Simulation summary

With DFT (r2SCAN), we obtain for Zn at the bcc Mo Σ17 (530)[001] symmetric tilt grain boundary (substituting for Mo 2.6 Å from the boundary plane, one solute atom per 0.87 nm²) (remark: this method missed its lab check) a solute segregation energy, referenced to a substitutional site in bulk Mo (negative values favour segregation) of -0.05 eV.